According to PBEsol, a neutral B self-interstitial (B_i) in BaBAsO5 (space group P3_121, trigonal) (24-atom cell, μi = μi(pure element)) has a formation enthalpy of -0.08 eV.

At the r2SCAN level, a neutral Ca vacancy in CaCuPtGe2 (space group I-4m2) (25-atom cell, from the pure elements) shows a formation enthalpy of 3.50 eV.

According to PBEsol, neutral antisite Ga on the Zn sublattice (GaZn) (site 1 of 2) in zinc gallium oxide Zn3GaO4 (space group I-42m, tetragonal) (32 atoms/cell) has an electronic density of states near the Fermi level (within about 0.4 eV) of 0.108 states/eV per atom.

At the PBEsol level, the Ta-W compound Ta2W5 (space group R-3m, rhombohedral) shows a bulk modulus B0 of 289 GPa.

According to HSE06, the (001) surface plane of strontium chromium oxide SrCrO4 (space group I4_1/a, tetragonal) (t_film = 9.2 Å) has a calculated minimum direct band gap of 4.004 eV.

At the vdW-DF-cx level, Y6Ta12ON23 (space group Cm, monoclinic) shows an electronic density of states near the Fermi level (within about 0.4 eV) of 0.186 states/eV per atom.

At the PBEsol level, the (100) surface plane of Ce-Ir-Sn compound CeIr2Sn2 (space group P4/nmm, tetragonal) (t_film = 6.6 Å) shows a magnetization M of 0.15 Bohr magnetons per atom.

At the r²SCAN+SOC level, In substituting for Zn (InZn) in lanthanum rhodium zinc phosphide La2Rh3ZnP4 (space group P-4m2, tetragonal) (substitution level 1/4) (remark: doubtful) shows a substitution energy E_sub of 0.73 eV.